Crystal	System	Theory	E_vac − E_VBM [eV]
V2O5	sheet	revPBE	8.5